Crystal, Symmetry, Theory, CBM effective mass [m₀]
Cl8 Na2 Ti3, C2/m, r²SCAN+U, 4.30
K5 O3 Rb1, C2/m, r²SCAN+rVV10, 0.42
Bi1 Gd1 Te3, R3m, r²SCAN+rVV10, 0.91
CeCrTiO6, P42nm, r²SCAN+U, 5.50
8H hexagonal perovskite Ba₂CrTaO₆, -, r²SCAN+U, 1.40
Tl3Ge2Br7, I4/mmm, r²SCAN+rVV10, 0.23
Fe3 Se4 V1, P4̄, r2SCAN, 2.80
C₁₆H₂₂N₂O₂₀P₄Zn₃, P1̄, r²SCAN+rVV10, 22.00
C₁₀H₁₄F₆N₂O₄V₂, P1̄, r²SCAN+rVV10, 3.60
Cs2 Cu1 Se4 V1, Fddd, r²SCAN+rVV10, 2.90
Ba1 Li2 Se4 Si1, I4̄2m, r²SCAN+rVV10, 0.41
Cl1 Gd1 Se1, Pmmn, r²SCAN+rVV10, 6.10
In1 K1 P2 Zn1, C2/m, r²SCAN+rVV10, 0.41
K3Tl3MnBr8, R-3m, r²SCAN+U+rVV10, 1.00
Ag3 Li1 Se4 Ti1, P4̄3m, r²SCAN+rVV10, 1.90
clinopyroxene SrMnGe₂O₆, -, r²SCAN+U, 0.40